DFT results

DFT-HSE06 run on wurtzite AlN (space group P63mc), Mg on Al's site next to Zr on Al's site, charge -1, spin 1/2, about Cs symmetry, nucleus: Al with 4 N at 1.86 to 1.91 Å, 3.3 Å from the atom with the most spin, mean of 2 alike (remark: the isotropic part lacks core polarization) finished: a_iso(²⁷Al) = 11.3 MHz, ²⁷Al dipolar hyperfine coupling b (A_∥ = a_iso + 2b) = 1.21 MHz